First-principles data

At the hybrid DFT (HSE06) level, Ge(PO4)F in Pnma shows a calculated band gap of 5.5 eV.
According to r²SCAN+rVV10, C22H30N4O2 in P-1 has an energy above hull of 157 meV/atom, a cohesive energy of 4.70 eV/atom and a density of 1.33 g/cm³.
At the DFT (r2SCAN) level, LaSiAs3 in Pna2_1, orthorhombic shows a mean Bader charge (La) of 1.69 e, a mean Bader charge (Si) of 1.38 e and a mean Bader charge (As) of -1.02 e.
According to r²SCAN+rVV10, RbZnPuSe3 in Cmcm, orthorhombic has a sizes of spin moments (with spin-orbit coupling, Pu) of 4.66 μB and a net spin moment (with spin-orbit coupling) of 4.86 μB per formula unit.
According to DFT (r2SCAN), Sr2MnPt4Ga3 in P-4m2, tetragonal has a states at Fermi level with spin-orbit coupling of 0.41 per eV per atom.
At the DFT (r2SCAN) level, CuPtSbS2 in Cmc2_1, orthorhombic shows an absorption of a small sphere in water (400 to 700 nm) of 13 μm²/μm³ and an absorption of a small sphere in water (700 to 1350 nm) of 4.0 μm²/μm³.
At the DFT (r2SCAN) level, La5Rh2Pd2 in Cmce, orthorhombic shows a colour CIELAB (L*) of 78, a colour CIELAB (a*) of 1, a colour CIELAB (b*) of 2 and a colour CIELAB (C*) of 2.
At the r²SCAN+rVV10 level, RaLaCuS3 in Cmcm, orthorhombic shows a mean Bader charge (Ra) of 1.52 e, a mean Bader charge (La) of 1.87 e, a mean Bader charge (Cu) of 0.40 e and a mean Bader charge (S) of -1.27 e.
According to DFT (r2SCAN), Ca2NiSn3 in Fmmm, orthorhombic has an absorption of a small sphere in water (400 to 700 nm) of 16 μm²/μm³ and an absorption of a small sphere in water (700 to 1350 nm) of 7.5 μm²/μm³.
At the hybrid DFT (HSE06) level, SnTe3O8 in Ia-3, cubic shows a calculated band gap of 4.7 eV.
According to DFT (r2SCAN), La3Ni2Pt7 in R-3m, rhombohedral has a mean Bader charge (La) of 1.60 e, a mean Bader charge (Ni) of 0.15 e and a mean Bader charge (Pt) of -0.73 e.
At the r²SCAN+U level, MnAuF6 in C2/c, monoclinic shows a mean Bader charge (Mn) of 2.24 e, a mean Bader charge (Au) of 1.36 e and a mean Bader charge (F) of -0.60 e.